Formula & Space group & Theory & B_0 [GPa] \\
\hline
GaRe2C & P63/mmc, No. 194 & PET-OMat-S (machine-learned potential) & 232 \\
AlPSnS & P3m1 & LDA & 34 \\